amorphous Ga-Zn oxide (Ga:Zn = 1:1), O atom (bonded to 2 Ga and 1 Zn; 3.24 Å from the defect) at an O vacancy (charge +2; the missing O was bonded to 2 Ga and 1 Zn; nearest metals Zn at 2.7 Å, Ga at 2.7 Å, Ga at 3.1 Å, Zn at 3.7 Å and Ga at 3.8 Å) by HSE06 on r²SCAN geometries (remark: such values missed their lab check; a learned potential made the glass) -> C_Q(¹⁷O) 6.98 MHz
a-HfO<sub>2</sub> with a surface OH coverage of 6.7 per nm², MoO2Cl2 adsorbed on a full inhibitor layer of butylphosphonic acid (bound by BuPO3H2 + OH* → PC4H10O3* + H2O; 3.3 per nm²), less one molecule per cell,, slab cell with a surface area of 1.19 nm² by r²SCAN+rVV10 (remark: not checked against measurements; one patch of a glass that a learned potential made) -> non-dissociative adsorption energy (negative if bound) -1.10 eV
Sm-doped antipolar orthorhombic Pbca ZrO<sub>2</sub> with 6.25% Sm on the cation sites and 1.56% charge-compensating O vacancies on the O sites, zero external stress, random alloy modelled by one Zr<sub>30</sub>Sm<sub>2</sub>O<sub>63</sub> SQS by r²SCAN+rVV10 (remark: not checked against measurements) -> pseudocubic short-axis length 5.055 Å, intermediate pseudocubic lattice parameter 5.119 Å, longest pseudocubic lattice parameter 5.280 Å
fluorosilicate glass (SiOF) with 7 atomic percent fluorine (model composition Si<sub>36</sub>F<sub>8</sub>O<sub>68</sub>), reaction Si-F + HBr → Si-Br + HF of one molecule with one Si-F bond, at one 1.58 Å bond picked as typical, with the attacked Si bonded to F at 1.58, O at 1.60, O at 1.60 and O at 1.63 Å, and the leaving F to 1 Si, with the molecule beside it, before it reacts by r²SCAN+rVV10 (remark: the glass is a bond-switching model) -> distance between the attacked Si and the leaving F 1.59 Å, separation between the Si under attack and the incoming molecule's Br 4.12 Å, distance between the attacking molecule's bromine and the transferring hydrogen 1.43 Å, separation between the departing fluorine and the hydrogen being transferred 1.97 Å
polar orthorhombic (Pca21) HfO2 with Ba on 3.12% of the cation sites and compensating vacancies on 1.56% of the O sites, (111) film at -1% biaxial strain, one quasi-random Hf31BaO63 cell, uniform polarization reversal with oxygen crossing the cation planes, through Pbcm by HSE06 on r²SCAN+rVV10 geometries (remark: not checked against measurements) -> ferroelectric switching barrier 173.7 meV per formula unit
two-atom system of uncharged Ti and Ga in free space, different orbitals for different spins, lowest state found by scalar-relativistic CCSD(T) (remark: unlike r2SCAN's) -> net unpaired electron count at an internuclear distance of 0.45 Å 1, net unpaired electron count at an internuclear distance of 1.8 Å 1
gas-phase dissociation AsHMe2 → AsHMe + CH3 by CCSD(T)//ωB97X-D3(BJ) (remark: not checked against measurements) -> ΔE<sub>diss</sub>(0 K) 2.68 eV
w-ZnO:Mg with Mg at 16.7% of cation sites, film orientation (0001), biaxial strain -1%, one Zn<sub>40</sub>Mg<sub>8</sub>O<sub>48</sub> SQS, switching path: uniform, via layered hexagonal by DFT-PBEsol -> spontaneous polarisation along c, taken as half the switched charge 88.5 μC/cm2